## (11-2) In8SnSi7O28 surface (Cm, No. 8)
DFT (r2SCAN) results
surface energy: 1.23 J/m²

## Er2CuGe4O12 (P-1), (121) surface
DFT (r2SCAN) results
surface energy: 0.97 J/m²